Calculated properties

| Crystal | System | Functional | Remark | Result |
|---|---|---|---|---|
| CH₃CH₂I(ads) → CH₃CHI(ads) + H(ads) on Rh(111) at a PF₃ precoverage of 3.0 nm⁻² | in-plane cell area 1.01 nm² | harmonic transition-state theory on rev-vdW-DF2 | this method missed its lab check on clean surfaces' barriers; the barrier may be too high, as the path starts above the reactants' lowest state; only an estimate, as no saddle converged; may be too fast, as any rise to the separated fragments isn't counted; a reactant or product has no intact minimum; further bonds break past the saddle | log10 of the forward rate constant in s⁻¹ (200 °C) 5.3; log10 of the forward rate constant in s⁻¹ (300 °C) 6.6; log10 of the forward rate constant in s⁻¹ (400 °C) 7.5 |
| scission of surface-bound CHCHC into surface-bound CHC and CH on Ir(211) predosed with O to 5.5 atoms/nm² | in-plane cell area 1.09 nm² | harmonic transition-state theory on optB88-vdW//rev-vdW-DF2 | the same calculation in rev-vdW-DF2 missed its lab check on clean surfaces' barriers | log10 of the forward rate constant in s⁻¹ (200 °C) -2.1; log10 of the forward rate constant in s⁻¹ (300 °C) 0.6; log10 of the forward rate constant in s⁻¹ (400 °C) 2.5; log10 of the backward rate constant in s⁻¹ (300 °C, per site at unit coverages) -2.3 |